Compound	Space group	System	Theory	Mean outward shift of the defect site's first shell of neighbours [Å]	Largest shift of a host atom [Å]
MgLa2Sn9	No. 123	neutral Sn vacancy (site 2 of 4), calculated in a cell of 24 atoms	r2SCAN meta-GGA	-0.025	0.091
BeAcGeH	P3m1	neutral H vacancy, 36-atom cell	r2SCAN meta-GGA	0.133	0.133